First-principles data

- Ge(110):H (1 ML H on the top Ge atoms) after adsorption of 8.8 O per nm², reaction 1/2 O2(g) → O(surface), 1.36 nm² supercell: RPBE//r2SCAN+rVV10 (remark: r2SCAN+rVV10 missed its lab check on metals) ΔE$_{r}$ averaged over coverage from 0 to this value -2.40 eV, interval-averaged reaction energy (coverage from 4.4/nm² to the current coverage) -2.39 eV
- amorphous Ga-Zn oxide (Ga:Zn = 2:1), Ga atom (bonded to 4 O; 3.76 Å from the defect) at an O vacancy holding one H (charge -1; as H on metal; the missing O was bonded to 2 Ga and 1 Zn; nearest metals Ga at 1.4 Å, Zn at 1.8 Å, Ga at 2.2 Å, Ga at 3.1 Å and Ga at 3.2 Å): HSE06 on r2SCAN geometries (remark: such values missed their lab check; a learned potential made the glass; metals trap two of the electrons) nuclear quadrupole coupling constant C_Q of ⁷¹Ga -25.3 MHz
- rearranged form of fluorinated α-Al2O3(1-102), with terminal F and bridging F, after replacing 2.5 O per nm² by 2 F each, 1.22 nm² supercell: r2SCAN+rVV10 (remark: a rebuilt layer, which a real surface needn't reach) E$_{vac}$(modified) − E$_{vac}$(unmodified), each relative to the potential deep in the slab 0.86 eV
- amorphous InGaO_x (In/Ga = 2/1), O atom (bonded to 3 In and 1 Ga; 2.75 Å from the defect) at interstitial H (charge -1; as H on metal; nearest metals Ga at 1.8 Å, In at 1.9 Å, Ga at 2.5 Å, Ga at 2.9 Å and Ga at 3.1 Å): HSE06 on r2SCAN geometries (remark: such values missed their lab check; a learned potential made the glass; usually not the lowest form at this charge) ¹⁷O NMR quadrupolar coupling parameter C_Q 1.96 MHz